| crystal | symmetry | system | measured | method | result |
|---|---|---|---|---|---|
| Co₂Mn₃O₈ | Pmn2₁, No. 31 | (0 1 0) surface plane | - | r2SCAN | E_surf 1.05 J/m² |
| YSb₃Se₆ | P2₁/m, No. 11 | (0 0 1) surface plane | - | r2SCAN+rVV10 | E_surf 0.25 J/m² |
| wurtzite-derived Zn₃MoN₄ | - | - | - | r2SCAN | formation enthalpy -0.36 eV atom⁻¹ |
| Ba3Ag4As4 | Immm | - | - | r2SCAN | formation enthalpy -0.75 eV atom⁻¹ |
| Nb2InC MAX phase | P63/mmc | - | density 8.3 g/cm³ (theoretical density from lattice parameters) | r2SCAN | density ρ 8.20 g cm⁻³; cohesion energy 6.24 eV atom⁻¹; density of states at the Fermi level 0.425 per eV per atom |
| BaBe₂Si₂O₇ | Pmn2₁, No. 31 | - | - | diffusion Monte Carlo on cohesion (with LDA's fixed nodes) | E_coh (DMC) 6.33 eV atom⁻¹ |
| TaMnPt₆ | P4/mmm, No. 123 | - | - | r2SCAN | average volume per atom 15.3 Å³/atom |
| MgMo₂O₄ | I4̄m2, No. 119 | - | - | r2SCAN | net magnetic moment μ 0.00 μB per atom |